low cristobalite (silica) | WC (remark: doubtful: it includes the strain energy of another functional's geometry) | E − E(Cc) -0.70 meV atom⁻¹